Computed values

Calculations on an O atom (bonded to 3 In and 1 Zn; 2.65 Å from the defect) at interstitial H (charge -1; as H on metal; nearest metals In at 1.8 Å, Zn at 2.1 Å, In at 2.6 Å, Zn at 2.8 Å and In at 3.0 Å) in amorphous phase of In-Ga-Zn-O with 4:1:1 cation stoichiometry with HSE06 on r2SCAN geometries (remark: such values missed their lab check; a learned potential made the glass; usually not the lowest form at this charge) yield a C_Q (e²qQ/h) of ¹⁷O of 2.21 MHz.
With rev-vdW-DF2, we obtain for a layer of adsorbed NO on the Si-terminated PtSi(011) slab (axes labelled so that b < a < c) (lateral cell area: 1.58 nm²) a work function for an areal density of 0.6 adsorbates per nm² of 5.31 eV, an average net Bader charge on each adsorbate at 0.6 nm^-2 of -1.70 e, a work function for an areal density of 2.5 adsorbates per nm² of 5.87 eV, an average net Bader charge on each adsorbate at 2.5 nm^-2 of -1.73 e, a work function for an areal density of 3.8 adsorbates per nm² of 6.18 eV and an average net Bader charge on each adsorbate at 3.8 nm^-2 of -1.70 e.
Calculations on a freestanding HfO2 membrane with (101) faces and 8 cation layers, derived from the polar oIII polymorph (Pca2_1) (polarization along c, HCl adsorbed on both sides, 1 per side per 36 Å² surface cell) with r2SCAN+rVV10 (remark: not checked against measurements; it may have no barrier to the lower form; only metastable) yield a mean bond length of Cl bound to 1 cation (at the polarization's positive face) of 2.42 Å, a mean Bader charge of Cl bound to 1 cation (at the polarization's positive face) of -0.69 e, a ⟨M–O⟩ bond length of 3-coordinated O at the positive polar (P⁺) termination of 2.11 angstrom, a mean Bader charge of 3-coordinate oxygen at the positively polarised face of -1.30 e, a mean metal–OH distance for OH bonded to 2 metal atoms at the positive polar face of 2.16 angstrom and an average net Bader charge of 2-fold cation-coordinated OH at the positive polar surface of -0.69 e.
Calculations on an O atom (bonded to 2 Si at 1.61 to 1.64 Å with an angle of 161°; 3.1 Å from the defect's centre; 0.7 Å into the amorphous SiO2 from the interface) at a Si dangling bond (backed by three Si, a centre of the Pb family) (charge 0; spin moment 1 μB; 0.8 Å into the Si from the interface) in a stack of nitrided SiO2 on Si(110) with PBEsol ΔSCF on HSE06 geometries (remark: atoms' shifts narrowly missed their lab check; one small model of the interface; the mean of any spin-split line) yield an O 1s core-level shift relative to the same atom in the defect-free structure of -0.02 eV.
Calculations on t-Hf0.5Zr0.5O2 (space group P42/nmc) co-doped with 12.5% Al and 6.25% Ge on cation sites plus 3.12% compensating V_O per O site (zero stress, one Hf13Zr13Al4Ge2O62 special quasirandom structure (SQS)) with r2SCAN+rVV10 (remark: this method missed its lab check; the tetragonal cell is distorted, and is tetragonal only on average) yield an average low-frequency dielectric constant at constant strain of 24.3, a lowest principal static κ at fixed strain of 19.4, an ε2^S (static, ε1^S ≤ ε2^S ≤ ε3^S, principal values) of 23.8 and a largest principal static dielectric constant at fixed strain of 29.6.
Calculations on the gas-phase reaction Hf(CH3)2Cp2 → Hf(CH2)Cp2 + CH4 with r2SCAN-D4//PBE0-D3(BJ) (remark: not checked against measurements) yield a molar enthalpy of reaction at 298 K of 169.9 kJ mol⁻¹.
With rev-vdW-DF2, we obtain for Ir_2 on unpassivated Si(100) p(2×2) (buckled-dimer reconstruction) (lowest-energy configuration found, surface reaction allowed) (remark: the same calculation in r2SCAN+rVV10 missed its lab check; may include a change of the surface itself; an atom lies within the surface; it reacts with the surface, and a lower structure may well be missing) an E/atom above the bulk metal of 0.59 eV and an Eb = (E_slab + n E_atom − E_cluster/slab)/n of 7.12 eV.
Calculations on dissociation of adsorbed SiH2I2 into SiH2I* and I* on Si-terminated C54 TiSi2(111) with rev-vdW-DF2 (remark: this method missed its lab check; it probably has a faster way to split) yield an ETS relative to the gas-phase reactant of -0.16 eV.